DFT results

single Ag atom inserted into an organosilicate glass network (SiCOH) with a 2:3 ratio of methyl groups to Si atoms, charge state +2, averaged over the lowest-energy site in each cell by r2SCAN meta-GGA (remark: this method missed its lab check; the glass is a bond-switching model) -> distance from Ag to its nearest atom 2.20 Å
Ta in Im-3m, cubic, dissolved Ir by optB86b-vdW on r2SCAN geometries (remark: the same calculation in r2SCAN missed its lab check) -> equilibrium activation energy of diffusion as an interstitial, from its most stable site 4.76 eV
TaN in P-62m, hexagonal, vacancy-assisted Al migration, occupying the Ta lattice site, associated with a missing Ta atom by HSE06 on r2SCAN geometries (remark: not checked against measurements; a hybrid on so coarse a k-mesh is unreliable in a metal; activation energies built on it missed their lab check) -> migration barrier (within the (001) plane) 3.84 eV
gaseous La(OH)(OEt)2⁺, doublet, cation of: diethoxo(hydroxo)lanthanum by ωB97X-D3(BJ) -> zero-point energy 4.070 eV
Si(100)(2×1) with H–Si–Si–H dimers after replacement of H by Br to a coverage of 1.7 × 10¹⁴ atoms/cm², recoil ejection of SiBr from the surface, kick along the outward normal to the group SiBr as a whole, which has 3 Si-Si bonds to the surface and whose Si lies 2.08 Å below the highest atom, 1.18 nm² cell at 0 K, one trajectory after a recoil of 19.06 eV, the departing fragment being the kicked atoms with any ligands that hung on them, less any that have broken away by r2SCAN molecular dynamics -> magnetic moment within the departing fragment's atomic spheres (at 72.09 fs) 0.00 μB, magnetic moment within the departing fragment's atomic spheres (at 85.89 fs) 0.00 μB, magnetic moment within the departing fragment's atomic spheres (at 98.18 fs) 0.02 μB
amorphous InGaZnO_x (In/Ga/Zn molar ratio 1/1/2), Zn atom (bonded to 4 O; 3.31 Å from the defect) at an O vacancy with one H 4.8 Å away (charge -1; as H on metal; the missing O was bonded to 1 In and 2 Zn; the metals nearest to the vacant site are In at 1.4 Å, Zn at 2.0 Å, Zn at 2.5 Å, Zn at 3.1 Å and Zn at 3.3 Å) by r2SCAN meta-GGA (remark: such values missed their lab check; a learned potential made the glass; metals trap two of the electrons, and in HSE06 such forms are almost never as stable as charge +1) -> quadrupole coupling C_Q of ⁶⁷Zn 32.5 MHz, field-gradient asymmetry η 0.78
wurtzite AlN in P63mc, Pt on Al's site, charge +1, spin 1, about C3v symmetry, nucleus: Al with 4 N at 1.88 to 1.90 Å, 5.39 Å from the atom with the most spin, mean of 3 alike by DD-PBE0 on HSE06 geometries (remark: the isotropic part lacks core polarization) -> isotropic ²⁷Al hyperfine coupling a -0.34 MHz, axial ²⁷Al hyperfine coupling b (A∥ = a + 2b) 0.17 MHz
amorphous InGaZnO_x (In/Ga/Zn molar ratio 5/1/3), In atom (bonded to 5 O and 1 H; to 5 O without the defect; 2.27 Å from the defect) at interstitial H (charge -1; as H on metal; nearest metals Zn at 1.7 Å, Zn at 1.9 Å, In at 2.3 Å, Ga at 2.4 Å and Zn at 3.1 Å) by HSE06 on r2SCAN geometries (remark: such values missed their lab check, which had only other elements; a learned potential made the glass; usually not the lowest form at this charge) -> quadrupole coupling C_Q of ¹¹⁵In -83 MHz